Calculated properties

Q: What does r²SCAN molecular dynamics give for the recoil ejection of Cl from the surface of 1L MoS2 + 2.9 Cl nm⁻² (kick along the outward normal to the Cl atom, which has 2 Cl-Mo bonds to the surface and lies 4.29 Å below the highest atom, 1.40 nm² cell at 0 K) (remark: not checked against measurements)?
A: The estimated outward kinetic energy Ek retained by the chlorine atom after ejection by a recoil of 4.789 eV is 0.16 eV and the estimated outward kinetic energy Ek retained by the chlorine atom after ejection by a recoil of 5.186 eV is 0.70 eV.

Task: estimate the r²SCAN molecular dynamics result for the recoil ejection of Cl from the surface of initially bare Ru(0001), then modified (added Cl: 15.9 per nm²) (kick along the outward normal to the Cl atom, which has 1 Cl-Ru bond to the surface and is outermost, 0.76 nm² cell at 0 K) (remark: not checked against measurements).
Answer: estimated outward kinetic energy Ek retained by the chlorine atom after ejection by a recoil of 3.496 eV 0.09 eV and estimated outward kinetic energy Ek retained by the chlorine atom after ejection by a recoil of 4.097 eV 0.87 eV

Q: What does r²SCAN molecular dynamics give for the recoil ejection of Cl from the surface of aluminum (110) (clean starting surface, added chlorine coverage 1.1 nm⁻²) (kick along the outward normal to the Cl atom, which has 1 Cl-Al bond to the surface and is outermost, 0.90 nm² cell at 0 K) (remark: not checked against measurements; the fragment may still share charge with the slab where its flight was stopped)?
A: The estimated outward kinetic energy Ek retained by the chlorine atom after ejection by a recoil of 4.867 eV is 0.04 eV.